DFT results

Mo (Im3̄m), one carbon atom captured by a single vacancy, exposed to CH₄ and H₂ at 1 bar each, equilibrium vacancy population, compound formation suppressed; PBEsol on rescaled r²SCAN geometries (remark: not checked against measurements); log₁₀ ceq (dissolved C atoms per host atom, T = 100 °C): -42.1; log₁₀ ceq (dissolved C atoms per host atom, T = 400 °C): -20.7; log₁₀ ceq (dissolved C atoms per host atom, T = 800 °C): -10.5
single hydrogen atom on the (110) face of copper; DFT (PBEsol) (remark: not checked against measurements); atomic adsorption energy with respect to the isolated atom (negative means binding): -2.637 eV
Al₃Sc intermetallic (Pm3̄m), Fe_Al center, element-rich limits at μi = μi(pure element) or where a vacancy formation energy reaches zero, other compounds neglected; r2SCAN meta-GGA (remark: not checked against measurements); dissolution energy of Fe from bulk Fe (Al-rich): 0.48 eV; dissolution energy of Fe from bulk Fe (Sc-rich): -0.18 eV
TiN(111), with a full layer of O in the places of the next N, and H on one O in three, HfI4 adsorbed, 0.93 nm² cell; r²SCAN+rVV10; shortest adsorbate–surface Hf–O distance (Hf of the adsorbate, O of the surface): 2.02 angstrom; maximum Hf-I bond elongation upon adsorption: 6 %; net Bader charge on the adsorbed molecule: 0.09 e
(OH + H)/Si₀.₅Ge₀.₅(100) (Si–OH and Ge–H on each dimer, alternate sides of the row), surface Ge atom (bonded to H and 3 Si; 1.6 Å below the surface's top heavy atom); r²SCAN on r²SCAN+rVV10 geometries (remark: one random arrangement of the alloy); ground-state Bader charge of Ge: -0.01 e; Bader charge on core-ionised Ge, counting the hole's positive charge: -0.60 e
ordered Sc₀.₁₂₅Al₀.₈₇₅N (Cm), Zr_Al center, atomically ordered alloy, substitution at the 2a Wyckoff site, 4 neighbouring N atoms, average site–N distance 1.91 Å; r²SCAN with HSE06 band edges (remark: this method missed its lab check); highest stable charge q: 1 e; lowest stable defect charge state: -1 e
Si₂₂C₂₂O₃₃H₆₆ supercell representing low-k OSG (SiCOH) with one terminal methyl per Si, reaction Si-O + H2 → Si-H + H-O of one molecule with one Si-O bond, a single 1.63 Å bond, picked for its low TS energy, between the attacked Si (bound to 3 O, 1 C) and the leaving O (bound to 2 Si, bond angle 132°); r²SCAN+rVV10 (remark: this method missed its lab check on reaction energies; the glass is a bond-switching model); free energy change of the reaction at 25 °C with every gaseous species at 1 bar: 1.81 eV; free energy change of the reaction at 400 °C with every gaseous species at 1 bar: 2.28 eV; free energy change of the reaction at 900 °C with every gaseous species at 1 bar: 2.91 eV
an adatom of C on free-standing monolayer 2H-WSe2; dielectric-dependent range-separated hybrid r²SCAN (remark: the same atoms are lower as another defect; such values missed their lab check); (2+/+) charge transition level above the VBM: 0.18 eV; (2+/+) charge transition level below the CBM: 2.40 eV; ε(+2/+1) vs. vacuum: -5.59 eV; (+/0) charge transition level above the VBM: 1.05 eV; (+/0) charge transition level below the CBM: 1.53 eV; ε(+1/0) vs. vacuum: -4.72 eV
RuO₂/o-HfO₂/RuO₂ stack in short circuit ((001)-oriented Pca2_1 film, O-terminated (100) electrodes), 8 cation planes thick, rutile RuO2 strained to fit the film, abrupt single-domain model, polarization counted from cubic fluorite; LDA on r²SCAN+rVV10 geometries (remark: the same calculation in r2SCAN+rVV10 missed its lab check; an electrode reconstructed; sensitive to spin; includes any change in the interface's bonding); change in the interfacial barrier EC − EF on ferroelectric switching (P away from minus toward the electrode): 1.55 eV
Si(001)-(2×1):H at an in-plane strain of +1.5%, reaction H* + H* → H2(g) (recombinative desorption; both atoms leave one Si atom) with both atoms from the first of two neighbouring top atoms that aren't dimerised (SiH-H and SiH-H), 2.44 nm² surface cell; HSE06-D3(BJ)//r²SCAN+rVV10 (remark: r2SCAN+rVV10 missed its lab check on barriers; includes a rearrangement after desorption); energetic span δE, max(Ej − Ei) with state j after state i, desorption included: 1.99 eV
β-Si₃N₄, Ag_Si center, spin state with total moment 1 μB for defect charge -2 and 0 μB for defect charge -3; r2SCAN meta-GGA (remark: this method missed its lab check); (2-/3-) charge transition level above the VBM: 2.72 eV; (2-/3-) charge transition level below the CBM: 2.27 eV
ZrO₂ in the antipolar orthorhombic phase, space group Pbca (No. 61), polar-phase (001) in-plane lattice, ε∥ = -2%, this phase in its lowest-energy epitaxial orientation; DFT (PBEsol) (remark: not checked against measurements); relative energy with respect to the ferroelectric Pca2_1 film: -39.1 meV per formula unit
(0001) facet of a graphite crystal, one impact of a neutral 5 eV Ar atom, θi = 45° from the normal, impact parameters b1 = 1.90 Å and b2 = 1.47 Å (both top-layer C), Ts = 0 K, at F_max on the projectile; r²SCAN molecular dynamics (remark: one trajectory, not a mean); instantaneous force on the projectile: 5.0 eV/Å; separation between the projectile and its nearest C neighbour: 2.46 angstrom; depth of the impinging particle referenced to the topmost atom of the host (positive downwards): -2.05 angstrom
fluorinated β-Ga₂O₃(010) with 11.6×10¹⁴ F/cm², ligand transfer F* + NbCl5 → Cl* + NbFCl4, which hands Cl to a top Ga atom (originally bonded to 3 F and 2 O), 1.37 nm² surface cell; transition-state theory on ωB97M-V//r²SCAN+rVV10 (remark: r2SCAN+rVV10 missed its lab check on barriers; a higher saddle may lie on the way; a lower path may exist; the products lie above the transition state; the surface is metastable, as it has a lower form); log10 of the rate coefficient in s⁻¹ for crossing the activation barrier from the adsorbed state, 150 °C: 6.7; log10 of the rate coefficient in s⁻¹ for crossing the activation barrier from the adsorbed state, 250 °C: 7.7; log10 of the rate coefficient in s⁻¹ for crossing the activation barrier from the adsorbed state, 350 °C: 8.5
amorphous TiO2 with 4.1 OH per nm², reaction Ru(PhEt)(Et-chd) → Ru(PhEt)* + Et-chd (Ru(PhEt)(Et-chd) = (1-ethyl-1,4-cyclohexadiene)(ethylbenzene)ruthenium), 1.46 nm² cell, gas at 10 Pa; transition-state theory on optB88-vdW//r²SCAN+rVV10 (remark: r2SCAN+rVV10 missed its lab check on sticking probabilities; a higher saddle may lie on the way; a lower path may exist; an upper limit; crowded by its periodic images; its electronic state is in doubt; may be too low, as electrons probably enter the slab's coarsely sampled conduction band; one patch of a glass that a learned potential made); Arrhenius activation energy of the reaction from the adsorbed state at 250 °C: 1.17 eV; base-10 logarithm of the unimolecular rate constant from the adsorbed state in s⁻¹ at 250 °C: 1.5
amorphous HfO₂ on an amorphous Al₂O₃ substrate, O atom (bonded to 1 Al at 1.80 Å and 2 Hf at 2.00 to 2.28 Å; 4.4 Å from the defect's centre; 1.4 Å into the amorphous HfO2 from the interface) at an O vacancy (charge +2; 1.0 Å into the amorphous Al2O3 from the interface) in a stack; PBEsol ΔSCF on HSE06 geometries (remark: atoms' shifts narrowly missed their lab check; one small model of the interface; includes a wider rearrangement of the stack); XPS binding-energy shift of O 1s from the same atom's defect-free value: 0.35 eV; initial-state part of the defect-induced O 1s BE shift (same atom, with vs. without the defect): 0.30 eV; final-state component of the O 1s CLS vs. the same atom in the defect-free cell: 0.05 eV
Al (Fm3̄m), cleavage fracture on a (111) plane decorated with Ir_Al substitutional defects, Ir areal density 3.63 nm⁻², i.e. 1 per 4 in-plane primitive cells, uncharged cell, interlayer spacing 2.30 Å at the cut; r²SCAN+rVV10 on r²SCAN geometries (remark: not checked against measurements); rigid ΔW_sep per Ir atom (doped minus pure crystal): 0.63 eV; rigid-block cohesive strength estimated at the separation of maximum traction in r2SCAN: 17.2 GPa; relative change in peak traction compared with the pure crystal, estimated at the r2SCAN peak opening: 23.0 %
the reaction RuO(Me-amd)* → RuO* + Me-amd* on Ru(0001), Me-amd: N,N'-dimethylacetamidinate; rev-vdW-DF2 (remark: this method missed its lab check); intrinsic activation energy of the surface step, from the adsorbed reactant: 0.52 eV
wet-etch step in which HF in water breaks the Si-Br bond of SiH₃-Br, 3 added explicit waters, c(etchant) = 1 mol/L, direct no-adduct path instead of the lowest path located; ωB97M-V/SMD//B3LYP-D4 (remark: this method missed its lab check); Δ‡G at 25 °C (greatest increase from the reactants or any preceding local minimum): 28.7 kJ mol⁻¹
clean W(110), reaction Ru(tmm)(CO)3 → C7H5O3Ru* + H* (by C-H scission; Ru(tmm)(CO)3 = tricarbonyl(trimethylenemethane)ruthenium) at a full inhibitor layer of acetylacetone (enol) (bound by Hacac → C5H7O2* + ½ H2; 2.7 per nm²), less one molecule per cell,, 1.48 nm² surface unit cell, gas-phase pressure of 10 Pa; transition-state theory on rev-vdW-DF2//r²SCAN+rVV10 (remark: not checked against measurements; assumes that the H is carried off; with estimated vibrations); base-10 logarithm of the per-site net rate in s⁻¹ at 150 °C, assuming no competing reactions: 4.2; base-10 logarithm of the per-site net rate in s⁻¹ at 250 °C, assuming no competing reactions: 4.2; base-10 logarithm of the per-site net rate in s⁻¹ at 350 °C, assuming no competing reactions: 4.1
AlMe2Cl on the clean, unpassivated Cu₂O(111) surface, not dissociated, surface concentration 0.81E14 cm-2; r²SCAN+rVV10 (remark: the surface is metastable, as it has a lower form; at best metastable, as a reacted form is lower in r2SCAN+rVV10); sum of the net atomic Bader charges over the adsorbate: 0.30 e; ΔE_vac on adsorption: -0.36 eV
dissociative ionization of gaseous AsH(NH₂) into As(NH₂) + H⁺ + 2 e⁻ by electron impact; PBE0-D3(BJ)//ωB97X-D3(BJ) (remark: not checked against measurements; a ground state's spin is unsure); minimum energy thermochemically required for the reaction at 0 K: 16.47 eV
single Ti atom on freestanding GaSe monolayer with one Se vacancy in the top Se layer; rev-vdW-DF2 on r²SCAN+rVV10 geometries (remark: the same calculation in r2SCAN+rVV10 missed its lab check; may not be converged); transition-state energy relative to the isolated atom, for passage through the sheet: -3.14 eV; energy at the through-sheet saddle point with respect to an adatom on the defect-free sheet: -1.65 eV
La₃Os intermetallic (Pnma), r2SCAN-relaxed structure, c < a < b; DFT (PBEsol); ⟨vF⟩: 1.95 ×10⁵ m/s